Calculated properties

HSE predicts that Ta$_2$GeP (Pc, #7) (remark: doubtful: the cell and its end members may not have kept one structure) has a mixing energy relative to TaGe and TaP in the I41md structure of 16.89 meV per atom.
r²SCAN gives Ta$_4$GeP$_3$ (C2, #5) (remark: doubtful: the cell and its end members may not have kept one structure) a mixing energy relative to TaGe and TaP in the I41md structure of 13.13 meV per atom.